DFT results

Au₂HgSe₂ (C2/m) was studied in r2SCAN with spin–orbit coupling, where its SOC-induced valence-band spin splitting equals 0.00 meV, its α (VB spin splitting) equals 0.00 eV Å, its spin splitting ΔCB equals 0.00 meV and its spin-splitting coefficient αCB equals 0.00 eV Å.

Within r2SCAN with spin–orbit coupling, potassium orthogermanate (P2₁/c) is found to have a SOC-induced valence-band spin splitting of 0.00 meV, an α (VB spin splitting) of 0.00 eV Å, a spin splitting ΔCB of 0.00 meV and a spin-splitting coefficient αCB of 0.00 eV Å.

Within r2SCAN with spin–orbit coupling, Zr2ON2 (P1) is found to have a SOC-induced valence-band spin splitting of 13 meV and a spin splitting ΔCB of 0.00 meV.

Within r2SCAN with spin–orbit coupling, AuTl₂KO₂ (Pnnm) is found to have a SOC-induced valence-band spin splitting of 0.00 meV, an α (VB spin splitting) of 0.00 eV Å, a spin splitting ΔCB of 0.00 meV and a spin-splitting coefficient αCB of 0.00 eV Å.